DFT results

formula  system  functional  remark  result
amorphous Al2O3 with 7.2 OH per nm²  reaction C5H7O2* + H* → Hacac at a full inhibitor layer of acetylacetone (enol) (bound by Hacac + OH* → C5H7O2* + H2O; 3.6 per nm²), 1.11 nm² cell  transition-state theory on r2SCAN+rVV10  this method missed its lab check on layers' densities and losses; one patch of a glass that a learned potential made; the slab has a lower form  Arrhenius activation energy of the forward reaction (250 °C) 1.03 eV; log10 of the prefactor of the forward reaction in s⁻¹ (250 °C) 13.3; log10 of the rate constant of the forward reaction in s⁻¹ (250 °C) 3.4; log10 of the reverse rate constant in s⁻¹ (250 °C) 7.6
bare TiN(100)  reaction C5H13O2Si* → C3H7* + C2H6O2Si* at a full inhibitor layer of trimethoxy(propyl)silane (bound by Si(nPr)(OMe)3 → SiC5H13O2* + CH3O*; 1.7 per nm²), 1.78 nm² cell  transition-state theory on r2SCAN+rVV10  this method missed its lab check on layers' densities and losses; an unconfirmed saddle; the saddle may be that of another motion; with estimated vibrations  Arrhenius activation energy of the forward reaction (250 °C) 1.68 eV; log10 of the prefactor of the forward reaction in s⁻¹ (250 °C) 13.5; log10 of the rate constant of the forward reaction in s⁻¹ (250 °C) -2.7; log10 of the forward rate per site in s⁻¹, ignoring the reverse reaction (250 °C) -2.7
amorphous HfO₂ surface bearing 6.7 OH groups per nm²  reaction C4H7O2* + H* → nPrCOOH at a full inhibitor layer of butanoic acid (bound by nPrCOOH + OH* → C4H7O2* + H2O; 5.0 per nm²), simulation cell cross-section 1.19 nm²  transition-state theory on r2SCAN+rVV10  this method missed its lab check on layers' densities and losses; one patch of a glass that a learned potential made  Arrhenius activation energy of the forward reaction (250 °C) 1.44 eV; log10 of the prefactor of the forward reaction in s⁻¹ (250 °C) 13.5; log10 of the rate constant of the forward reaction in s⁻¹ (250 °C) -0.4; log10 of the reverse rate constant in s⁻¹ (250 °C) 12.7; Arrhenius activation energy of desorption of the gaseous product (250 °C) 1.10 eV; log10 of the prefactor of desorption of the gaseous product in s⁻¹ (250 °C) 18.5